Simulation summary

Q: What does r2SCAN+SOC give for the (110) Ti<sub>2</sub>W surface in No. 139 (9.0 Å film)?
A: The mean density of states in a window of roughly ±0.2 eV centred on E<sub>F</sub> is 1.397 states/eV per atom.

Q: What does HISS give for a film, in (100) orientation, of Mn<sub>3</sub>Ga<sub>2</sub>Al<sub>2</sub> (about 8 Å thick (on the ordered crystal's own axes), with In for the outermost Al)?
A: The mean density of states in a window of roughly ±0.2 eV centred on E<sub>F</sub> is 0.387 states/eV per atom, the spin polarization around the Fermi energy is -24.23 % and the maximum site-projected spin moment is 4.007 μB.

Q: What does rev-vdW-DF2 give for the (110) MgLa<sub>3</sub>Al<sub>2</sub> surface in No. 123 (10.6 Å film)?
A: The mean density of states in a window of roughly ±0.2 eV centred on E<sub>F</sub> is 1.002 states/eV per atom.

Q: What does PBEsol give for the (101) NbPd<sub>2</sub>Al<sub>3</sub> surface in No. 123 (5.6 Å film) (remark: doubtful)?
A: The mean density of states in a window of roughly ±0.2 eV centred on E<sub>F</sub> is 0.563 states/eV per atom.

Task: estimate the optB88-vdW result for the (100) surface of Ir5Rh4 in I4/mmm (12.1 Å film).
Answer: mean density of states in a window of roughly ±0.2 eV centred on E<sub>F</sub> 1.257 states/eV per atom

Q: What does vdW-DF3-opt1 give for the (001) Mn<sub>2</sub>Fe surface in No. 15 (9.8 Å film)?
A: The mean density of states in a window of roughly ±0.2 eV centred on E<sub>F</sub> is 1.290 states/eV per atom.

Task: estimate the PBEsol result for the (101) Ti<sub>5</sub>Sb<sub>3</sub> surface in No. 140 (4.8 Å film).
Answer: mean density of states in a window of roughly ±0.2 eV centred on E<sub>F</sub> 1.195 states/eV per atom

Q: What does LDA give for the (10-10) SrRh<sub>2</sub> surface in No. 194 (9.3 Å film)?
A: The mean density of states in a window of roughly ±0.2 eV centred on E<sub>F</sub> is 1.155 states/eV per atom.

Task: estimate the HSE06 result for a film, in (100) orientation, of TaNb<sub>2</sub>W<sub>2</sub>Mo (about 10 Å thick (on the ordered crystal's own axes), with Ti for the outermost Mo).
Answer: mean density of states in a window of roughly ±0.2 eV centred on E<sub>F</sub> 0.892 states/eV per atom

Q: What does PBEsol give for the (001) surface of SrLaSi3 in Cmcm (14.1 Å film)?
A: The mean density of states in a window of roughly ±0.2 eV centred on E<sub>F</sub> is 0.548 states/eV per atom.

Q: What does HSEsol give for the (0001) surface of Mg2YAs2 in P-3m1 (13.7 Å film)?
A: The mean density of states in a window of roughly ±0.2 eV centred on E<sub>F</sub> is 0.373 states/eV per atom.

Task: estimate the PBEsol result for the (100) Hf<sub>2</sub>MoPtSi<sub>2</sub> surface in No. 31 (11.1 Å film).
Answer: mean density of states in a window of roughly ±0.2 eV centred on E<sub>F</sub> 0.619 states/eV per atom

Task: estimate the HSE06 result for the (001) Ga<sub>2</sub>Al surface in No. 123 (12.2 Å film) (remark: doubtful).
Answer: mean density of states in a window of roughly ±0.2 eV centred on E<sub>F</sub> 0.324 states/eV per atom

Q: What does HSE06 give for WRu<sub>2</sub>Ga in No. 123?
A: The mean density of states in a window of roughly ±0.2 eV centred on E<sub>F</sub> is 0.450 states/eV per atom and the average Fermi velocity is 6.224 10⁵ m/s.

Task: estimate the PBEsol result for the (10-11) Y<sub>4</sub>SeS<sub>2</sub> surface in No. 166 (13.3 Å film).
Answer: mean density of states in a window of roughly ±0.2 eV centred on E<sub>F</sub> 0.694 states/eV per atom

Task: estimate the r2SCAN+SOC result for Sc<sub>3</sub>PtZn<sub>3</sub>Si<sub>2</sub> in No. 189.
Answer: mean density of states in a window of roughly ±0.2 eV centred on E<sub>F</sub> 0.360 states/eV per atom

Task: estimate the r2SCAN+SOC result for the (10-10) Y<sub>3</sub>Pt<sub>2</sub>AuZn<sub>3</sub> surface in No. 189 (6.3 Å film).
Answer: mean density of states in a window of roughly ±0.2 eV centred on E<sub>F</sub> 0.609 states/eV per atom

Task: estimate the optB88-vdW result for Pd<sub>7</sub>CuAs<sub>2</sub> in No. 139.
Answer: mean density of states in a window of roughly ±0.2 eV centred on E<sub>F</sub> 0.467 states/eV per atom

Q: What does vdW-DF3-opt1 give for the (100) surface of BaNiZnAs2 in I-4m2 (8.2 Å film)?
A: The mean density of states in a window of roughly ±0.2 eV centred on E<sub>F</sub> is 0.513 states/eV per atom.

Q: What does rev-vdW-DF2 give for the (101) TaPd<sub>5</sub>Al<sub>4</sub> surface in No. 123 (11.6 Å film)?
A: The mean density of states in a window of roughly ±0.2 eV centred on E<sub>F</sub> is 0.541 states/eV per atom.

Task: estimate the PBEsol result for a film, in (110) orientation, of ScPtGaAl (about 12 Å thick (on the ordered crystal's own axes), with Zr for the outermost Sc).
Answer: mean density of states in a window of roughly ±0.2 eV centred on E<sub>F</sub> 0.557 states/eV per atom

Q: What does HSEsol give for Ti2Pt2In in P4/mbm?
A: The mean density of states in a window of roughly ±0.2 eV centred on E<sub>F</sub> is 0.367 states/eV per atom.

Task: estimate the r2SCAN result for Co<sub>2</sub>PdNi in No. 187.
Answer: mean density of states in a window of roughly ±0.2 eV centred on E<sub>F</sub> 1.000 states/eV per atom, spin polarization around the Fermi energy -71.50 % and maximum site-projected spin moment 2.080 μB

Task: estimate the PBEsol result for the (10-10) surface of Mg2MnNi3 in P63/mmc (8.4 Å film).
Answer: mean density of states in a window of roughly ±0.2 eV centred on E<sub>F</sub> 0.713 states/eV per atom, spin polarization around the Fermi energy -4.77 % and maximum site-projected spin moment 2.963 μB

Task: estimate the HSE06 result for MgLa<sub>4</sub>Cu in No. 123.
Answer: mean density of states in a window of roughly ±0.2 eV centred on E<sub>F</sub> 1.047 states/eV per atom

Q: What does LDA give for the (100) YIrZn surface in No. 63 (6.2 Å film)?
A: The mean density of states in a window of roughly ±0.2 eV centred on E<sub>F</sub> is 0.483 states/eV per atom.

Q: What does r2SCAN give for the (10-11) Ca<sub>3</sub>Sn surface in No. 194 (8.2 Å film)?
A: The mean density of states in a window of roughly ±0.2 eV centred on E<sub>F</sub> is 0.908 states/eV per atom.

Task: estimate the PBEsol result for the (010) Zr<sub>2</sub>IrZn surface in No. 11 (4.3 Å film).
Answer: mean density of states in a window of roughly ±0.2 eV centred on E<sub>F</sub> 0.906 states/eV per atom

Q: What does HSE06+D3(BJ) give for a 2D sheet of HfTiSe<sub>2</sub>Te<sub>2</sub> in No. 8 (1 layer)?
A: The mean density of states in a window of roughly ±0.2 eV centred on E<sub>F</sub> is 0.135 states/eV per atom.

Q: What does PBEsol give for a film, in (110) orientation, of Hf<sub>4</sub>C<sub>3</sub>N (about 11 Å thick ({100} on the underlying cubic axes), with Si for the outermost C)?
A: The mean density of states in a window of roughly ±0.2 eV centred on E<sub>F</sub> is 0.273 states/eV per atom.

Task: estimate the vdW-DF-C09 result for the (101) MnAu<sub>4</sub>Ag surface in No. 123 (12.5 Å film) (remark: not the ground state).
Answer: mean density of states in a window of roughly ±0.2 eV centred on E<sub>F</sub> 0.370 states/eV per atom and maximum site-projected spin moment 4.120 μB

Task: estimate the HSE06 result for the (010) Pt<sub>5</sub>Al surface in No. 65 (5.8 Å film).
Answer: mean density of states in a window of roughly ±0.2 eV centred on E<sub>F</sub> 0.457 states/eV per atom